Calculated properties

LDA predicts that MgSn3O4 (space group I4mm) (remark: doubtful: differences from other cells or methods may come from unequal k-meshes, smearings or other settings) has an electron band mass of 0.48 m0.

rVV10 predicts that a nanosheet of Nb3TeCl7 (space group P-3m1) (2 layers) has a cleaving energy of 0.32 J m-2.

PBEsol gives the (110) surface plane of Li4UO5 (space group I4/m) (14.2 Å film) a surface energy γ of 0.54 J m-2.

MS-B86bl predicts that BaZn2Bi2 (space group I4/mmm) has a DOS near EF (about ±0.4 eV) of 0.283 states/eV per atom.